Relaxed structures from a DFT study of interstitial B at the 30° Shockley partial in C (Fd-3m)

They can include metastable forms and reference structures, such as a clean host or a free molecule. Learned potentials proposed many of the starting structures, and made any amorphous part.

The defect in the dipole's cell (BC576, charge -1), relaxed in r2SCAN:
577
Lattice="13.4648 -12.3769 0.6472 12.7765 12.3769 -0.4994 0 0 10.0687" pbc="T T T"
C 7.854 5.926 -0.177
C 10.807 3.853 -0.055
C 16.609 4.383 -0.067
C 12.253 5.909 -0.053
C 16.603 5.913 -0.081
C 9.328 6.433 -0.112
C 18.048 6.431 -0.124
C 9.345 7.983 -0.098
C 9.396 1.784 -0.021
C 13.76 1.8 0.019
C 10.84 2.311 -0.014
C 15.194 2.321 -0.001
C 15.169 3.86 -0.036
C 12.26 4.368 -0.041
C 13.708 6.421 -0.048
C 13.721 7.961 -0.036
C 10.825 8.486 -0.048
C 15.171 8.47 -0.044
C 10.877 10.028 -0.004
C 15.199 10.01 -0.01
C 12.35 10.544 0.026
C 8.113 -0.293 0.136
C 12.384 -0.263 0.089
C 9.501 0.237 0.079
C 13.812 0.255 0.072
C 8.138 -1.857 0.208
C 16.816 -1.787 0.181
C 18.374 -4.35 0.312
C 6.733 -3.946 0.314
C 6.733 -2.458 0.305
C 5.276 -4.431 0.376
C 19.853 -3.808 0.382
C 19.834 -2.215 0.363
B 20.608 0.169 0.401
C 3.856 -1.86 0.467
C 21.476 -1.789 0.563
C 3.892 -0.281 0.558
C 2.517 0.252 0.619
C 21.903 -0.301 0.701
C 2.636 1.817 0.739
C 25.917 -0.263 0.757
C 24.516 0.263 0.779
C 4.132 2.32 0.803
C 4.161 3.867 0.864
C 21.657 2.357 0.991
C 21.673 3.894 1.007
C 5.642 4.364 0.978
C 7.118 6.455 1.044
C 8.603 3.847 1.14
C 18.767 4.43 1.13
C 18.769 5.939 1.118
C 6.027 -0.438 1.202
C 7.18 1.747 1.156
C 20.152 1.964 1.159
C 8.633 2.297 1.189
C 17.341 2.351 1.23
C 12.993 3.855 1.229
C 17.33 3.886 1.188
C 10.065 4.367 1.18
C 14.439 4.371 1.221
C 10.06 5.915 1.167
C 14.432 5.908 1.209
C 11.525 6.425 1.199
C 15.879 6.423 1.19
C 11.541 7.967 1.214
C 15.887 7.954 1.196
C 13.006 8.478 1.232
C 14.543 -0.256 1.346
C 11.645 0.25 1.339
C 15.956 0.267 1.331
C 11.582 1.795 1.271
C 15.917 1.815 1.268
C 13.022 2.314 1.265
C 13.048 10.021 1.273
C 14.503 10.536 1.277
C 11.771 -10.546 1.374
C 13.219 -10.028 1.38
C 13.243 -8.486 1.427
C 14.703 -7.974 1.445
C 13.224 -3.863 1.445
C 13.186 -2.322 1.413
C 10.28 -1.819 1.421
C 14.622 -1.802 1.408
C 10.218 -0.273 1.364
C 18.7 -0.178 1.403
C 7.345 0.203 1.353
C 10.346 -7.971 1.468
C 10.347 -6.436 1.481
C 14.709 -6.431 1.466
C 11.795 -5.919 1.461
C 16.171 -5.917 1.498
C 11.78 -4.381 1.454
C 16.157 -4.371 1.491
C 8.881 -3.887 1.499
C 17.617 -3.845 1.532
C 8.856 -2.349 1.467
C 17.571 -2.301 1.491
C 19.017 -1.73 1.532
C 19.115 -6.444 1.62
C 7.449 -5.939 1.565
C 7.446 -4.42 1.559
C 6.009 -1.911 1.552
C 19.933 0.505 1.618
C 20.592 -4.351 1.686
C 4.555 -3.916 1.659
C 4.574 -2.393 1.672
C 22.083 -3.868 1.795
C 22.13 -2.327 1.849
C 4.742 0.214 1.793
C 23.638 -1.823 1.915
C 1.801 -0.271 1.86
C 0.391 0.257 1.893
C 23.784 -0.257 2.036
C 22.393 0.264 2.05
C 4.867 1.768 2.058
C 22.388 1.838 2.18
C 6.384 2.25 2.304
C 6.383 3.828 2.287
C 20.949 4.418 2.297
C 7.853 5.925 2.34
C 19.467 2.486 2.409
C 19.479 3.96 2.379
C 7.854 4.36 2.357
C 16.602 5.918 2.439
C 9.326 6.434 2.406
C 18.047 6.439 2.398
C 9.341 7.985 2.422
C 9.387 1.783 2.499
C 13.758 1.801 2.539
C 18.043 1.865 2.502
C 10.836 2.309 2.506
C 15.19 2.323 2.521
C 10.805 3.852 2.463
C 15.167 3.863 2.484
C 12.259 4.368 2.477
C 16.606 4.388 2.455
C 12.252 5.909 2.465
C 13.708 6.422 2.471
C 13.722 7.962 2.482
C 10.82 8.486 2.472
C 15.176 8.473 2.474
C 10.867 10.028 2.519
C 15.212 10.014 2.507
C 12.34 10.544 2.547
C 13.925 -10.55 2.625
C 12.386 -0.262 2.609
C 16.648 -0.243 2.635
C 9.461 0.239 2.611
C 13.809 0.256 2.594
C 18.003 0.29 2.608
C 11.052 -10.023 2.66
C 15.393 -10.034 2.652
C 11.068 -8.484 2.704
C 15.425 -8.491 2.705
C 12.519 -7.971 2.696
C 12.523 -6.431 2.714
C 13.976 -5.917 2.72
C 9.611 -4.393 2.745
C 13.961 -4.377 2.714
C 11.049 -3.87 2.713
C 15.411 -3.86 2.728
C 11.016 -2.329 2.682
C 15.366 -2.319 2.693
C 8.116 -1.838 2.731
C 12.447 -1.808 2.661
C 16.802 -1.789 2.707
C 8.021 -0.302 2.664
C 16.899 -7.985 2.755
C 8.178 -6.442 2.798
C 16.908 -6.433 2.776
C 9.622 -5.925 2.754
C 18.378 -5.919 2.842
C 18.373 -4.355 2.828
C 6.713 -3.901 2.837
C 6.7 -2.356 2.826
C 5.272 -4.418 2.897
C 19.849 -3.821 2.893
C 19.842 -2.25 2.875
C 3.89 -1.86 2.983
C 21.388 -1.772 3.084
C 3.997 -0.301 3.064
C 2.562 0.246 3.12
C 20.214 0.439 3.174
C 25.895 -0.264 3.28
C 21.565 -0.223 3.26
C 24.484 0.262 3.31
C 2.646 1.812 3.251
C 4.137 2.312 3.316
C 4.164 3.864 3.378
C 21.67 2.383 3.487
C 21.68 3.905 3.52
C 5.643 4.362 3.494
C 20.231 1.915 3.563
C 18.77 5.94 3.641
C 7.117 6.453 3.561
C 7.158 1.739 3.683
C 8.626 2.291 3.709
C 8.598 3.844 3.658
C 12.994 3.855 3.748
C 17.331 3.887 3.712
C 10.063 4.366 3.698
C 14.439 4.371 3.741
C 18.769 4.431 3.655
C 10.058 5.914 3.684
C 14.432 5.908 3.727
C 11.524 6.424 3.716
C 15.878 6.422 3.71
C 11.539 7.968 3.731
C 15.886 7.952 3.717
C 13.005 8.478 3.749
C 18.916 -0.2 3.8
C 11.584 1.795 3.788
C 15.917 1.815 3.792
C 13.023 2.314 3.784
C 17.342 2.352 3.754
C 13.045 10.021 3.787
C 14.503 10.536 3.79
C 11.755 -10.547 3.894
C 13.21 -10.028 3.898
C 13.239 -8.486 3.944
C 13.185 -2.322 3.933
C 10.282 -1.819 3.934
C 14.621 -1.803 3.93
C 10.225 -0.272 3.873
C 14.537 -0.256 3.877
C 7.269 0.201 3.938
C 11.648 0.25 3.85
C 15.946 0.265 3.863
C 10.347 -7.965 3.984
C 14.701 -7.973 3.963
C 10.349 -6.433 3.998
C 14.709 -6.43 3.984
C 11.795 -5.918 3.979
C 16.172 -5.916 4.016
C 11.78 -4.38 3.972
C 16.161 -4.368 4.008
C 8.882 -3.887 4.01
C 13.224 -3.863 3.964
C 17.625 -3.841 4.047
C 8.858 -2.349 3.979
C 17.589 -2.291 4.003
C 19.061 -1.735 4.03
C 19.115 -6.446 4.137
C 7.45 -5.939 4.075
C 7.447 -4.421 4.067
C 20.59 -4.355 4.202
C 4.552 -3.92 4.184
C 4.565 -2.401 4.21
C 5.984 -1.908 4.163
C 22.075 -3.861 4.309
C 22.106 -2.313 4.361
C 23.61 -1.816 4.426
C 1.806 -0.272 4.366
C 4.665 0.22 4.376
C 0.387 0.257 4.398
C 5.973 -0.435 4.525
C 23.715 -0.254 4.535
C 22.29 0.28 4.57
C 4.847 1.777 4.587
C 22.362 1.839 4.699
C 6.377 2.262 4.824
C 6.38 3.832 4.805
C 20.953 4.408 4.811
C 19.519 2.378 4.884
C 19.504 3.902 4.874
C 7.853 4.361 4.875
C 7.853 5.926 4.857
C 9.325 6.435 4.922
C 18.05 6.43 4.918
C 9.339 7.988 4.936
C 9.395 1.784 5.014
C 18.102 1.834 4.993
C 10.839 2.311 5.022
C 15.195 2.321 5.041
C 10.806 3.853 4.98
C 15.17 3.861 5.004
C 12.26 4.368 4.994
C 16.61 4.383 4.975
C 12.253 5.909 4.982
C 16.604 5.913 4.959
C 13.708 6.421 4.988
C 13.72 7.96 4.998
C 10.818 8.489 4.986
C 15.171 8.47 4.991
C 10.86 10.032 5.031
C 15.2 10.009 5.024
C 13.921 -10.552 5.138
C 12.382 -0.263 5.131
C 16.733 -0.24 5.11
C 9.501 0.237 5.115
C 13.81 0.255 5.116
C 18.169 0.29 5.065
C 13.76 1.8 5.059
C 12.336 10.545 5.058
C 11.037 -10.027 5.178
C 15.393 -10.036 5.166
C 11.063 -8.486 5.221
C 15.425 -8.492 5.219
C 12.516 -7.972 5.214
C 12.522 -6.432 5.232
C 13.977 -5.916 5.237
C 13.964 -4.375 5.231
C 11.047 -3.87 5.231
C 15.417 -3.856 5.244
C 11.014 -2.329 5.201
C 15.379 -2.314 5.208
C 8.138 -1.857 5.244
C 12.446 -1.808 5.18
C 16.828 -1.783 5.214
C 8.113 -0.293 5.171
C 16.899 -7.987 5.271
C 8.176 -6.444 5.315
C 16.909 -6.434 5.292
C 9.621 -5.926 5.271
C 9.609 -4.392 5.263
C 18.376 -4.354 5.344
C 6.733 -2.459 5.341
C 18.379 -5.919 5.359
C 5.277 -4.431 5.416
C 6.733 -3.946 5.351
C 19.851 -3.821 5.411
C 19.853 -2.246 5.394
C 3.856 -1.86 5.501
C 21.384 -1.768 5.616
C 3.893 -0.281 5.59
C 2.518 0.251 5.65
C 25.887 -0.264 5.785
C 21.524 -0.223 5.821
C 24.459 0.262 5.815
C 2.636 1.817 5.772
C 4.132 2.32 5.837
C 4.161 3.867 5.898
C 21.664 2.37 6.012
C 21.676 3.894 6.04
C 5.642 4.364 6.012
C 20.244 0.402 6.09
C 20.242 1.857 6.115
C 7.118 6.454 6.079
C 6.027 -0.438 6.237
C 7.18 1.747 6.19
C 8.633 2.297 6.224
C 8.602 3.847 6.174
C 17.346 3.87 6.222
C 10.065 4.367 6.214
C 18.786 4.393 6.163
C 10.059 5.914 6.2
C 14.433 5.908 6.244
C 18.779 5.92 6.155
C 11.525 6.424 6.231
C 15.881 6.422 6.226
C 11.541 7.967 6.245
C 15.888 7.954 6.231
C 18.955 -0.207 6.344
C 11.583 1.795 6.307
C 15.942 1.808 6.301
C 13.024 2.313 6.301
C 17.374 2.332 6.259
C 12.994 3.854 6.265
C 14.441 4.371 6.257
C 13.006 8.478 6.263
C 13.048 10.02 6.301
C 14.504 10.536 6.306
C 11.747 -10.548 6.408
C 13.208 -10.031 6.414
C 13.191 -2.32 6.449
C 14.633 -1.801 6.443
C 10.218 -0.274 6.4
C 14.567 -0.257 6.384
C 7.345 0.203 6.388
C 11.645 0.25 6.376
C 16.002 0.265 6.361
C 13.238 -8.488 6.46
C 10.344 -7.97 6.502
C 14.701 -7.974 6.479
C 10.348 -6.436 6.515
C 14.709 -6.43 6.5
C 11.795 -5.919 6.496
C 16.174 -5.916 6.533
C 11.781 -4.38 6.489
C 16.163 -4.367 6.524
C 8.881 -3.889 6.534
C 13.227 -3.862 6.48
C 8.856 -2.35 6.503
C 17.598 -2.291 6.518
C 10.28 -1.819 6.457
C 19.064 -1.738 6.548
C 7.452 -5.946 6.601
C 7.447 -4.424 6.595
C 17.628 -3.841 6.563
C 6.009 -1.911 6.586
C 19.115 -6.445 6.655
C 20.592 -4.354 6.72
C 4.556 -3.917 6.695
C 4.574 -2.394 6.707
C 22.079 -3.863 6.826
C 4.743 0.214 6.826
C 22.113 -2.315 6.877
C 23.621 -1.818 6.944
C 1.804 -0.271 6.884
C 0.396 0.257 6.913
C 23.741 -0.257 7.061
C 22.318 0.275 7.099
C 4.867 1.768 7.092
C 22.369 1.835 7.219
C 6.384 2.251 7.338
C 6.383 3.829 7.321
C 20.955 4.4 7.332
C 19.525 2.364 7.427
C 19.509 3.889 7.407
C 7.854 4.36 7.392
C 7.853 5.926 7.375
C 9.327 6.433 7.437
C 18.053 6.428 7.429
C 9.345 7.981 7.45
C 9.387 1.783 7.534
C 18.108 1.826 7.518
C 10.836 2.308 7.54
C 10.805 3.852 7.497
C 15.174 3.859 7.516
C 12.26 4.368 7.511
C 16.615 4.379 7.486
C 12.253 5.909 7.498
C 16.606 5.911 7.472
C 13.709 6.422 7.504
C 13.722 7.962 7.514
C 10.825 8.483 7.5
C 15.176 8.473 7.507
C 10.878 10.023 7.541
C 15.212 10.015 7.538
C 12.392 -0.263 7.642
C 16.748 -0.243 7.638
C 9.461 0.239 7.645
C 13.822 0.255 7.624
C 18.177 0.284 7.599
C 13.767 1.799 7.571
C 15.203 2.319 7.551
C 12.35 10.542 7.569
C 13.925 -10.55 7.654
C 11.042 -10.026 7.698
C 15.393 -10.033 7.684
C 11.065 -8.486 7.739
C 15.426 -8.49 7.738
C 12.517 -7.972 7.731
C 12.523 -6.431 7.749
C 13.964 -4.374 7.747
C 11.049 -3.871 7.747
C 11.017 -2.33 7.716
C 15.382 -2.313 7.724
C 12.45 -1.808 7.694
C 16.831 -1.785 7.731
C 8.02 -0.302 7.699
C 16.899 -7.984 7.789
C 8.178 -6.453 7.834
C 16.909 -6.432 7.81
C 9.622 -5.929 7.789
C 13.978 -5.916 7.754
C 9.611 -4.395 7.78
C 15.419 -3.856 7.76
C 8.115 -1.839 7.765
C 18.38 -5.917 7.877
C 5.275 -4.423 7.93
C 18.377 -4.353 7.862
C 6.714 -3.904 7.871
C 19.854 -3.818 7.931
C 6.7 -2.358 7.861
C 19.855 -2.244 7.913
C 3.89 -1.859 8.015
C 21.4 -1.777 8.13
C 3.998 -0.301 8.096
C 2.564 0.247 8.15
C 25.921 -0.264 8.289
C 21.585 -0.236 8.341
C 24.53 0.261 8.309
C 2.647 1.813 8.283
C 4.138 2.312 8.349
C 4.165 3.865 8.412
C 21.675 2.37 8.542
C 5.643 4.364 8.528
C 21.681 3.896 8.562
C 7.118 6.456 8.598
C 7.158 1.74 8.717
C 20.239 1.883 8.686
C 8.626 2.291 8.743
C 8.599 3.844 8.692
C 17.34 3.875 8.737
C 10.064 4.366 8.731
C 18.779 4.405 8.679
C 10.059 5.914 8.717
C 18.776 5.925 8.668
C 11.525 6.424 8.749
C 15.879 6.42 8.741
C 15.886 7.951 8.749
C 11.585 1.795 8.821
C 15.932 1.81 8.815
C 13.026 2.313 8.815
C 17.36 2.338 8.774
C 12.995 3.854 8.78
C 14.441 4.37 8.772
C 14.433 5.907 8.759
C 11.543 7.967 8.763
C 13.007 8.478 8.781
C 13.051 10.022 8.818
C 14.507 10.537 8.822
C 11.769 -10.546 8.92
C 13.217 -10.026 8.929
C 10.226 -0.272 8.906
C 14.558 -0.257 8.896
C 18.903 -0.209 8.89
C 11.65 0.25 8.882
C 15.983 0.264 8.875
C 20.285 0.388 8.95
C 13.242 -8.485 8.977
C 10.348 -7.969 9.022
C 14.702 -7.972 8.996
C 10.349 -6.436 9.033
C 14.71 -6.429 9.017
C 11.795 -5.919 9.013
C 16.173 -5.915 9.05
C 11.781 -4.38 9.006
C 16.162 -4.368 9.042
C 8.882 -3.889 9.044
C 13.226 -3.862 8.996
C 8.858 -2.35 9.013
C 13.189 -2.321 8.965
C 17.589 -2.295 9.037
C 10.282 -1.819 8.967
C 14.629 -1.802 8.958
C 7.268 0.201 8.972
C 7.451 -5.946 9.107
C 7.447 -4.424 9.1
C 17.625 -3.842 9.082
C 19.05 -1.741 9.071
C 19.116 -6.444 9.172
C 20.594 -4.348 9.238
C 4.552 -3.921 9.215
C 4.564 -2.401 9.243
C 5.984 -1.908 9.196
C 22.089 -3.872 9.338
C 22.14 -2.337 9.381
C 23.656 -1.828 9.445
C 1.813 -0.271 9.397
C 4.664 0.22 9.41
C 0.402 0.258 9.426
C 23.847 -0.262 9.525
C 5.972 -0.435 9.559
C 22.495 0.249 9.552
C 4.846 1.777 9.621
C 22.41 1.83 9.727
C 6.38 3.832 9.839
C 20.95 4.408 9.849
C 6.376 2.262 9.858
C 19.493 3.92 9.925
C 7.854 4.361 9.909
C 18.072 1.845 10.037
C 19.486 2.41 9.954
C 18.103 0.298 10.125
C 13.93 -10.55 10.17
C 11.061 -10.02 10.215
C 15.396 -10.035 10.2
C 12.521 -7.969 10.248
C 11.014 -2.329 10.233
C 15.373 -2.316 10.241
C 12.446 -1.808 10.211
C 16.703 -0.241 10.153
C 11.072 -8.483 10.257
C 15.427 -8.491 10.253
C 16.9 -7.986 10.305
C 12.524 -6.431 10.266
C 16.909 -6.432 10.326
C 9.62 -5.926 10.306
C 13.977 -5.916 10.271
C 9.609 -4.392 10.296
C 13.963 -4.375 10.264
C 11.047 -3.87 10.265
C 15.415 -3.858 10.278
C 8.175 -6.443 10.351
C 18.38 -5.916 10.394
